{"compound": "InGa2AsSb2", "space_group": "P3m1", "system": "Sn substituting for Sb (next to 1 Ga and 3 In), 1 in 8", "method": "r2SCAN", "D(E) averaged from about 0.4 eV below to about 0.4 eV above EF [states/eV per atom]": 0.104}